Computed values

Calculations on Al3N2P (P3m1, No. 156) with PET-OMat-S (machine-learned potential) yield an enthalpy of formation of -0.9 eV/atom.

With AM05, we obtain for Zn5S3Se2 (Cm) (remark: doubtful: it includes the strain energy of another functional's geometry) an enthalpy of formation of -0.7 eV/atom.

Calculations on PtSTe (P-6m2) with PET-OMat-S (machine-learned potential) (remark: doubtful: it includes the strain energy of another functional's geometry) yield an enthalpy of formation of 0.1 eV/atom.

Calculations on HfSSe (R3m, No. 160) with PBE+D3(BJ) yield an enthalpy of formation of -1.3 eV/atom.